DFT results

a (001)-oriented clinopyroxene magnesium metagermanate surface [C2/c, No. 15] (5.1 Å thick layer) was studied in PW91, where its CBM depth below vacuum equals 3.38 eV.

Within revPBE, a (001)-oriented slab of FeCo (t_film ≈ 8 Å, surface ∥ parent {110}_cubic, outermost Fe → Ru) is found to have a magnetization M of 0.98 μB/atom.